Computed values

When ordered Sc$_{0.5}$In$_{0.125}$Al$_{0.125}$Ga$_{0.25}$N (P2/m) is calculated with DFT (PBEsol), the calculated energy gap is 0.78 eV.
We ran DFT (PBEsol) on Hf2ZrSnO8 (I-42m) (remark: doubtful: it includes the strain energy of another functional's geometry) and found that its E$_{mix}$ (ref. HfZrO$_{4}$ and HfSnO$_{4}$, both P$\bar{4}$m2) is -7.316 meV/atom.
When a neutral Cu vacancy (site 1 of 2) in Cu2GaAlS4 (I-4) (under +2.25% of biaxial strain in the (001) plane, 32-atom cell, from the pure elements) is calculated with SevenNet-0 (machine-learned potential), the energy of formation is 0.28 eV.
When the (110) surface plane of beta-Co (4.9 Å slab) is calculated with DFT (PBE), the E$_{vac}$ − E$_{F}$ is 3.38 eV. Experiment gives Co (fcc, Fm-3m) a work function of 5 eV.
We ran DFT (PBEsol) on Ru$_{2}$NbTi (P4/mmm) and found that its density of states within about 0.2 eV of the Fermi energy is 0.753 states/eV per atom and its Fermi-surface average of v$_{F}$ is 3.535 10⁵ m/s.
We ran PET-OMat-S+D3(BJ) (machine-learned potential) on a 2D sheet of Nb$_{2}$O$_{5}$ (P2$_{1}$/m) (2-layer slab) and found that its cleavage energy is 0.54 J/m².
When the (11-20) surface of Al2NP (P3m1) (8.7 Å film) is calculated with PBEsol+D3, the EA is 3.96 eV.
We ran BLYP on the (11$\bar{2}$0) surface plane of B$_{4}$N$_{2}$AsP (R3m) (7.4 Å slab) (remark: doubtful: it includes the strain energy of another functional's geometry) and found that its surface energy σ is -0.34 J/m².